CaSm2Ni2 in R-3m, element: Ca by PBEsol, harmonic → PBEsol rms displacement of Ca along one axis at 298 K 0.145 Å